[rev-vdW-DF2] the reaction Al(CH3CH(CH2)CH3)(EtCp)* → Al(CH3CH(CH2)CH3)* + (EtCp)* on Al/Co-terminated CoAl(110) (remark: this method missed its lab check; the program warned about an electronic state): activation barrier from the adsorbed reactant = 0.46 eV
[optB88-vdW//rev-vdW-DF2] the reaction Rh(acac)* → Rh(CH3C(O)CHC(CH2)O)* + H* on Rh(111), acac: acetylacetonate (remark: the same calculation in rev-vdW-DF2 missed its lab check): activation barrier from the adsorbed reactant = 0.46 eV
[RPBE//rev-vdW-DF2] the reaction SiH* → H* + Si* on Si-terminated tetragonal MoSi2(112) (remark: the surface itself rearranges; the saddle is mainly another motion than the bond's breaking): activation barrier from the adsorbed reactant = 0.44 eV
[rev-vdW-DF2] TiH(NH2)Cl* → Ti(NH2)Cl* + H* on N/Ti-terminated TiN(100) (remark: this method missed its lab check): activation barrier from the adsorbed reactant = 1.23 eV
[r²SCAN+rVV10//rev-vdW-DF2] the reaction cyclo[CCH(O)CH2CHCHCH]* → cyclo[CCH(O)CHCHCHCH]* + H* on Ru(10-11) (remark: the same calculation in rev-vdW-DF2 missed its lab check): activation barrier from the adsorbed reactant = 0.36 eV
[rev-vdW-DF2] dissociation of adsorbed SiH into adsorbed H and adsorbed Si on the Si-terminated TaSi2(10-12) surface (remark: this method missed its lab check): activation barrier from the adsorbed reactant = 0.59 eV
[optB88-vdW//rev-vdW-DF2] Al(CH3)Cl* dissociation into AlCl* and CH3* on W(110) (remark: the same calculation in rev-vdW-DF2 missed its lab check; a bond is so stretched that an adsorbate may be little more than its pieces; the barrier may be far too high, as the path may not begin at the reactant's lowest pose): activation barrier from the adsorbed reactant = 0.56 eV
[RPBE//rev-vdW-DF2] conversion of star-type C4* to CCC* by loss of C* on the (211) face of Ir, star-C4: three bare carbon atoms around a fourth (remark: the surface itself rearranges): activation barrier from the adsorbed reactant = 0.93 eV
[optB88-vdW//rev-vdW-DF2] fragmentation Ta(CH3O)(NH3)(a) → Ta(NH3)(a) + CH3O(a) on (10-11)-oriented ε-TaN with nitrogen termination (remark: the same calculation in rev-vdW-DF2 missed its lab check): activation barrier from the adsorbed reactant = 1.10 eV
[RPBE//rev-vdW-DF2] H-H bond scission in adsorbed H2 to give 2 H* on Co(0001) (remark: a stray imaginary mode, so a lower structure may lie near; it probably has a faster way to split; DFT didn't follow the whole path): activation barrier from the adsorbed reactant = 0.17 eV, energy of the transition state relative to the gas-phase reactant = 0.14 eV
[rev-vdW-DF2] Al(CH2CHCH2)(C2H5)(ads) → Al(C2H5)(ads) + CH2CHCH2(ads) on mixed-terminated (Al/Rh) RhAl(110) (remark: this method missed its lab check; a bond is so stretched that an adsorbate may be little more than its pieces): activation barrier from the adsorbed reactant = 0.22 eV
[r²SCAN+rVV10//rev-vdW-DF2] the reaction CH2CH2OH* → CH2CHOH* + H* on Mo(110) (remark: the same calculation in rev-vdW-DF2 missed its lab check): activation barrier from the adsorbed reactant = 0.32 eV
[RPBE//rev-vdW-DF2] reaction cyclo[CCHCHCHCH]* → CHCHCHCHC* on Ni/Si-terminated NiSi(010) (axes b < a < c): activation barrier from the adsorbed reactant = 1.58 eV
[rev-vdW-DF2] elementary step Ru(CH3)F4* + * → RuF4* + CH3* on Al-terminated RuAl(100) (remark: this method missed its lab check; further bonds break past the saddle): activation barrier from the adsorbed reactant = 2.38 eV
[RPBE//rev-vdW-DF2] CH3CCH* → CH2CCH* + H* on the Si-terminated CoSi2(111) surface: activation barrier from the adsorbed reactant = 1.57 eV, energy of the transition state relative to the gas-phase reactant = 0.07 eV
[r²SCAN+rVV10//rev-vdW-DF2] dissociation of adsorbed CHNH2 into adsorbed CHNH and H on Cu(111) (remark: the same calculation in rev-vdW-DF2 missed its lab check): activation barrier from the adsorbed reactant = 1.12 eV
[RPBE//rev-vdW-DF2] Al(N(CH3)2)(CH3)* → Al(CH3)* + N(CH3)2* on the Al-terminated γ-TiAl(110) surface: activation barrier from the adsorbed reactant = 0.65 eV
[rev-vdW-DF2] the reaction SiCl3I* → SiCl2I* + Cl* on Si-terminated NiSi2(111) (remark: this method missed its lab check): activation barrier from the adsorbed reactant = 0.93 eV, energy of the transition state relative to the gas-phase reactant = 0.43 eV
[rev-vdW-DF2] SiCl2F* → SiCl2* + F* on the Si-terminated NbSi2(10-12) surface (remark: this method missed its lab check; the saddle has no imaginary mode on a rigid slab): activation barrier from the adsorbed reactant = 0.29 eV
[rev-vdW-DF2] the reaction W(CH3)* → W(CH2)* + H* on Si-terminated tetragonal WSi2(112) (remark: this method missed its lab check; the barrier may be too low, as DFT didn't follow the whole path): activation barrier from the adsorbed reactant = 0.74 eV
[r²SCAN+rVV10//rev-vdW-DF2] dissociation of adsorbed CH3N(CH2)CH3 into adsorbed CH3N(CH2)CH2 and H on Ni(111) (remark: the same calculation in rev-vdW-DF2 missed its lab check): activation barrier from the adsorbed reactant = 0.78 eV
[RPBE//rev-vdW-DF2] decomposition of adsorbed Al(Me-amd)(C2H5) to adsorbed Al(Me-amd) and C2H5 fragments on the Al/Ni termination of NiAl(110), Me-amd: N,N'-dimethylacetamidinate: activation barrier from the adsorbed reactant = 0.59 eV
[r²SCAN+rVV10//rev-vdW-DF2] the reaction Co(iPr-dad)2* → Co(CH3CH(CH3)NCHCNCH(CH3)CH3)(iPr-dad)* + H* on Co/Si-terminated CoSi(100), iPr-dad: 1,4-diisopropyl-1,4-diazabutadiene (remark: the same calculation in rev-vdW-DF2 missed its lab check; the energy of spin polarization is rev-vdW-DF2's; an adsorbed state has a lower form, perhaps behind a barrier; the slab's lower magnetic state isn't used): activation barrier from the adsorbed reactant = 0.99 eV
[RPBE//rev-vdW-DF2] scission of chemisorbed CH2C(C)CH into adsorbed CH2CC and adsorbed CH on CsCl-type RuSi(110) with Ru/Si termination: activation barrier from the adsorbed reactant = 0.75 eV